Simulation summary

With HSE06, we obtain for a CaZnPtGe2(100) slab (#119) (6.2 Å slab) (remark: doubtful) a density of states within about 0.2 eV of the Fermi energy of 0.282 states/eV per atom.
Calculations on a (10-10) thin film of ScZr2N3 (thickness ≈ 11 Å, indexed as {211} in the underlying cubic cell) with BEEF-vdW yield a density of states within about 0.2 eV of the Fermi energy of 0.407 states/eV per atom.
With PBEsol, we obtain for a CaLaCo4Ge4(101) slab (#123) (14.8 Å slab) a density of states within about 0.2 eV of the Fermi energy of 0.628 states/eV per atom.
Calculations on a Ru2Ir3Co2(100) slab (#12) (13.0 Å slab) with r²SCAN+rVV10 yield a density of states within about 0.2 eV of the Fermi energy of 1.063 states/eV per atom, a spin polarisation in the vicinity of the Fermi level of -16.61 % and a maximum spin magnetic moment on a single atom of 2.064 μB.
With r²SCAN, we obtain for the (010) surface of Co4PdNi (Amm2) (5.1 Å film) a density of states within about 0.2 eV of the Fermi energy of 0.798 states/eV per atom, a spin polarisation in the vicinity of the Fermi level of -65.19 % and a maximum spin magnetic moment on a single atom of 2.184 μB.
Calculations on the (101) surface of Ba3Mg2 (P4/mmm) (12.6 Å film) with HSE03 yield a density of states within about 0.2 eV of the Fermi energy of 1.078 states/eV per atom.
Calculations on Ba2In6Sn (#164) with HSE06 yield a density of states within about 0.2 eV of the Fermi energy of 0.434 states/eV per atom.
With v2-sregTM, we obtain for TaW4Ir5 (#123) a density of states within about 0.2 eV of the Fermi energy of 0.516 states/eV per atom.